DFT results

Within LAK on r2SCAN geometries, an O atom (bonded to 1 Ga and 2 Zn at 1.77 to 1.94 Å) in a-InGaZnO4 at a low density of 5.53 g/cm³ (melt-quench model no. 4, without defects) (remark: such values missed their lab check; a learned potential made the glass; the sign means little, as η is near 1) is found to have a nuclear quadrupole coupling constant C_Q of ¹⁷O of 4.99 MHz.